First-principles data

alpha-Al2O3, arsenic substitutional on oxygen (AsO), most stable geometry for each charge state by r2SCAN (remark: the supercell may bias an open shell's anisotropy; not checked against measurements) → biaxial strain coefficient of the formation energy, (001) plane, tensile strain positive, charge state q = 0 -528 meV/%, strain derivative of the defect formation energy for uniaxial stress along [100] (tensile strain positive), charge state 0, minimum over defect orientations -211 meV/%, dE_f/dε for uniaxial stress ∥ [100] (ε > 0 in tension, q = 0, max. over orientations) -174 meV/%
monoclinic HfO2 [P21/c], interstitial N, in its lowest form at each charge by r2SCAN (remark: the supercell may bias an open shell's anisotropy; not checked against measurements) → biaxial strain coefficient of the formation energy ((001) plane, tensile strain positive) in charge state +2, Fermi energy at the valence-band maximum -106 meV/%, formation energy change per unit tensile strain under [100] uniaxial stress, q = +2, E_F at the valence band maximum 9 meV/%
periclase (MgO), lithium substitutional on magnesium (LiMg), most stable geometry for each charge state by DD-r2SCAN (remark: the supercell may bias an open shell's anisotropy; not checked against measurements) → minimum dE_f/dε over defect orientations for biaxial tensile strain in the (001) plane, charge state 0 -18 meV/%, biaxial strain coefficient of the defect formation energy ((001) plane, tensile positive), highest value over all orientations, charge state 0 -3 meV/%, strain derivative of the defect formation energy for uniaxial stress along [110] (tensile strain positive), charge state 0, minimum over defect orientations -9 meV/%, dE_f/dε for uniaxial stress ∥ [110] (ε > 0 in tension, q = 0, max. over orientations) -1 meV/%
InGaZnO4 [P2/m], Al on Ga's site next to interstitial O, with its cations ordered, in its lowest form at each charge by HSE06 (remark: the supercell may bias an open shell's anisotropy; not checked against measurements) → biaxial strain coefficient of the formation energy ((001) plane, tensile strain positive) in charge state +1, Fermi energy at the valence-band maximum 100 meV/%, formation energy change per unit tensile strain under [100] uniaxial stress, q = +1, E_F at the valence band maximum 10 meV/%
beta-Si3N4, zinc substitutional on silicon (ZnSi), most stable geometry for each charge state by HSE06 (remark: the supercell may bias an open shell's anisotropy; not checked against measurements) → biaxial strain coefficient of the formation energy ((001) plane, tensile strain positive) in charge state -1, Fermi energy at the valence-band maximum -246 meV/%, dE_f/dε for uniaxial stress ∥ [100] (ε > 0 in tension, q = -1, E_F = E_VBM, min. over orientations) -103 meV/%, max. dE_f/dε over orientations (uniaxial stress ∥ [100], tensile ε > 0, q = -1, E_F = E_VBM) -20 meV/%
ZrHfO4 [Pc], rhodium substitutional on hafnium (RhHf), alloy with ordered site occupancies, energetically preferred defect structure taken separately for each charge by DD-r2SCAN (remark: the supercell may bias an open shell's anisotropy; not checked against measurements) → biaxial strain coefficient of the formation energy ((001) plane, tensile strain positive) in charge state +1, Fermi energy at the valence-band maximum -11 meV/%, formation energy change per unit tensile strain under [100] uniaxial stress, q = +1, E_F at the valence band maximum -78 meV/%
bixbyite In2O3 [Ia-3], nitrogen substitutional on oxygen complexed with an aluminum substitutional on indium (NO–AlIn), most stable geometry for each charge state by r2SCAN (remark: the supercell may bias an open shell's anisotropy; not checked against measurements) → minimum dE_f/dε over defect orientations for biaxial tensile strain in the (001) plane, q = +2, E_F at the VBM -37 meV/%, largest (most positive) strain derivative of the formation energy among defect orientations, (001) biaxial tension, charge state +2, Fermi level at the valence band maximum 128 meV/%, dE_f/dε for uniaxial stress ∥ [110] (ε > 0 in tension, q = +2, E_F = E_VBM, min. over orientations) -58 meV/%, max. dE_f/dε over orientations (uniaxial stress ∥ [110], tensile ε > 0, q = +2, E_F = E_VBM) 64 meV/%
alpha-quartz SiO2 [P3221], N on O's site, in its lowest form at each charge by HSE06 (remark: the supercell may bias an open shell's anisotropy; not checked against measurements) → biaxial strain coefficient of the formation energy ((001) plane, tensile strain positive) in charge state +1, Fermi energy at the valence-band maximum -6 meV/%, dE_f/dε for uniaxial stress ∥ [100] (ε > 0 in tension, q = +1, E_F = E_VBM, min. over orientations) -15 meV/%, max. dE_f/dε over orientations (uniaxial stress ∥ [100], tensile ε > 0, q = +1, E_F = E_VBM) 5 meV/%